Computed values

Ru₂GdKS₆ (#123) by PET-OMat-S (machine-learned potential) => polycrystalline shear modulus in the Voigt-Reuss-Hill approximation 23.40 GPa, Young's modulus E in the Hill approximation 64.58 GPa, single-crystal elastic constant C11 113.0 GPa, single-crystal elastic constant C12 67.12 GPa, single-crystal elastic constant C13 75.44 GPa, single-crystal elastic constant C33 162.5 GPa
ordered Ga₀.₇₅In₀.₂₅N (#139) by DFT-PBEsol => polycrystalline shear modulus in the Voigt-Reuss-Hill approximation 130.3 GPa, Young's modulus E in the Hill approximation 324.2 GPa, single-crystal elastic constant C11 320.4 GPa, single-crystal elastic constant C12 148.3 GPa, single-crystal elastic constant C13 154.8 GPa, single-crystal elastic constant C33 345.9 GPa
CrZrN₂ (#123) by PET-OMat-S (machine-learned potential) => polycrystalline shear modulus in the Voigt-Reuss-Hill approximation 125.8 GPa, Young's modulus E in the Hill approximation 312.4 GPa, single-crystal elastic constant C11 370.2 GPa, single-crystal elastic constant C12 124.1 GPa, single-crystal elastic constant C13 101.5 GPa, single-crystal elastic constant C33 421.2 GPa
Pt₂Rh₂LaSm (#44) by MACE-MPA-0 (machine-learned potential) => polycrystalline shear modulus in the Voigt-Reuss-Hill approximation 43.85 GPa, Young's modulus E in the Hill approximation 119.3 GPa
AlSc₅N₆ (#157) by PET-OMAD-S (machine-learned potential) => polycrystalline shear modulus in the Voigt-Reuss-Hill approximation 74.42 GPa, Young's modulus E in the Hill approximation 193.9 GPa, single-crystal elastic constant C11 240.7 GPa, single-crystal elastic constant C12 167.8 GPa, single-crystal elastic constant C13 92.18 GPa, single-crystal elastic constant C33 292.1 GPa
Cu3ZnO4 (Pm-3m) by SevenNet-l3i5 (machine-learned potential) => polycrystalline shear modulus in the Voigt-Reuss-Hill approximation 48.27 GPa, Young's modulus E in the Hill approximation 132.2 GPa, single-crystal elastic constant C11 207.5 GPa, single-crystal elastic constant C12 148.5 GPa, single-crystal elastic constant C44 67.14 GPa
Na₃N (#194) by PET-OMAD-S (machine-learned potential) (remark: doubtful: the cell is unstable against strain in DFT) => polycrystalline shear modulus in the Voigt-Reuss-Hill approximation 8.82 GPa, Young's modulus E in the Hill approximation 24.20 GPa, single-crystal elastic constant C11 40.08 GPa, single-crystal elastic constant C12 35.97 GPa, single-crystal elastic constant C13 11.43 GPa, single-crystal elastic constant C33 85.35 GPa
TiCa₃CP₂ (#187) by SevenNet-l3i5 (machine-learned potential) => polycrystalline shear modulus in the Voigt-Reuss-Hill approximation 16.38 GPa, Young's modulus E in the Hill approximation 45.50 GPa, single-crystal elastic constant C11 80.66 GPa, single-crystal elastic constant C12 66.86 GPa, single-crystal elastic constant C13 54.74 GPa, single-crystal elastic constant C33 100.7 GPa
NbRuCo (Imma) by PET-OMat-S (machine-learned potential) => polycrystalline shear modulus in the Voigt-Reuss-Hill approximation 80.63 GPa, Young's modulus E in the Hill approximation 216.7 GPa
ordered GaSe₀.₈₇₅S₀.₁₂₅ (#8) by MACE-MPA-0+D3(BJ) (machine-learned potential) => polycrystalline shear modulus in the Voigt-Reuss-Hill approximation 20.74 GPa, Young's modulus E in the Hill approximation 52.28 GPa, Hill-averaged Poisson ratio 0.260
CuSnSi₂O₆ (#15) by SevenNet-0 (machine-learned potential) => polycrystalline shear modulus in the Voigt-Reuss-Hill approximation 36.10 GPa, Young's modulus E in the Hill approximation 92.69 GPa, Hill-averaged Poisson ratio 0.284, longitudinal sound velocity vl (polycrystalline) 5.340 km/s, polycrystalline transverse sound velocity 2.934 km/s, elastic-constant Debye temperature TD 411.6 K
HgCd₂Se₃ (#44) by SevenNet-0 (machine-learned potential) => polycrystalline shear modulus in the Voigt-Reuss-Hill approximation 11.71 GPa, Young's modulus E in the Hill approximation 32.25 GPa, Hill-averaged Poisson ratio 0.377, longitudinal sound velocity vl (polycrystalline) 3.133 km/s, polycrystalline transverse sound velocity 1.391 km/s, elastic-constant Debye temperature TD 149.9 K
Al₄P₂AsSb (#111) by DFT-PBEsol => polycrystalline shear modulus in the Voigt-Reuss-Hill approximation 38.58 GPa, Young's modulus E in the Hill approximation 98.34 GPa, single-crystal elastic constant C11 108.2 GPa, single-crystal elastic constant C12 55.29 GPa, single-crystal elastic constant C13 54.88 GPa
antiperovskite Ca3SnO (Pm-3m) by DFT-PBE => polycrystalline shear modulus in the Voigt-Reuss-Hill approximation 45.55 GPa, Young's modulus E in the Hill approximation 107.0 GPa, single-crystal elastic constant C11 106.8 GPa, single-crystal elastic constant C12 28.77 GPa, single-crystal elastic constant C44 50.51 GPa, Hill-averaged Poisson ratio 0.174
Hf5CN4 (R-3m) by PET-MAD-S 1.6 (machine-learned potential) => polycrystalline shear modulus in the Voigt-Reuss-Hill approximation 142.2 GPa, Young's modulus E in the Hill approximation 352.2 GPa, single-crystal elastic constant C11 405.1 GPa, single-crystal elastic constant C12 117.5 GPa, single-crystal elastic constant C13 152.8 GPa, single-crystal elastic constant C33 364.1 GPa
CaSnHf2O6 (P4/mmm) by SevenNet-l3i5 (machine-learned potential) => polycrystalline shear modulus in the Voigt-Reuss-Hill approximation 80.86 GPa, Young's modulus E in the Hill approximation 208.8 GPa, single-crystal elastic constant C11 337.2 GPa, single-crystal elastic constant C12 82.03 GPa, single-crystal elastic constant C13 82.34 GPa, single-crystal elastic constant C33 330.5 GPa